* bare Ge(100) in the p(2×2) buckled-dimer reconstruction, surface Ge atom (bonded to 3 Ge, and to O of the adsorbate; 0.6 Å below the adsorbate-free surface's top heavy atom; one of 2 alike) beside intact adsorbed O2, coverage 0.78 per nm²: r²SCAN+rVV10 (remark: at best metastable, as a reacted form is lower) shortest Ge–Ge bond length 2.42 Å, maximum bond distance r_max(Ge–Ge) 2.46 Å, Ge–O(ads) bond length 1.87 Å